With DFT-HSE06, we obtain for KBa2O6I (Fm-3m) a conduction-band effective mass of 0.47 m_0.

With DFT-HSE06, we obtain for Al4CO4 (Cmc2_1, #36) ((001) biaxial strain, ε∥ = +2%, ε⊥ = 0) a conduction-band effective mass of 0.38 m_0.

With DFT (LDA), we obtain for C6H6S4 (P2_1, #4) a conduction-band effective mass of 1.86 m_0.

With GFN1-xTB (tight binding), we obtain for AlB4N5 (I-4m2, #119) (-0.5% (100) biaxial strain) (remark: doubtful) a conduction-band effective mass of 2.21 m_0.

Calculations on GeSe2 (I-42d, #122) (+2.4% (001) biaxial strain) with DFT-PBEsol yield a conduction-band effective mass of 0.60 m_0.

With DFT-r2SCAN, we obtain for 33R-SiC (-2.4% (10-10) biaxial strain) a conduction-band effective mass of 0.46 m_0. In experiments on unstrained SiC (alpha, wurtzite, P63mc), the electron mass is 0.6 m_e (300 K).

With GLLB-SC, we obtain for SnZnN2 (Pna2_1, #33) (constrained to the ZnGeN2 lattice) a conduction-band effective mass of 0.13 m_0.

Calculations on Ti2ScLiO6 (R3, #146) with vdW-DF-C09 yield a conduction-band effective mass of 1.63 m_0.